First-principles data

1. zincblende GaP [F4̄3m], Fᵢ, charge -1: PBEsol F–Ga interatomic distance (4 closest Ga neighbours) 2.26 Å, F–Ga stretching force constant for the 4 nearest Ga neighbors -0.2 eV/Å², F–P interatomic distance (6 closest P neighbours) 2.81 Å, F–P stretching force constant for the 6 nearest P neighbors 2.0 eV/Å²